* tetragonal La1 Ni2 Sn2 (space group No. 129): DFT-r2SCAN mass density 8.08 g/cm^3, energy relative to the most stable decomposition products -14 meV/atom, atomisation energy per atom 4.53 eV atom⁻¹, electronic DOS g(E$_F$) 0.63 per eV per atom
* trigonal Cs1 O12 Se2 Ta3 (space group No. 164): DFT-r2SCAN theoretical direct gap E$_g$^dir 3.16 eV
* trigonal Al1 Te1 Zr1 (space group No. 164): r2SCAN+rVV10 formation energy per atom -0.63 eV atom⁻¹
* ThCH (space group C2/m): DFT-r2SCAN formation energy per atom -0.55 eV atom⁻¹
* orthorhombic Cu4 Sn4 Y3 (space group No. 71): DFT-r2SCAN net magnetization 0.00 μ_B/atom
* Cs3RbAu4 (space group Pm-3m): DFT-PBE theoretical direct gap E$_g$^dir 1.89 eV
* triclinic Bi1 O6 V1 Zn2 (space group No. 2): DFT-r2SCAN net magnetization 0.00 μ_B/atom
* orthorhombic H1 Ho3 Mg3 Pd3 (space group No. 38): DFT-r2SCAN (remark: 4f moments left out) net magnetization 0.00 μ_B/atom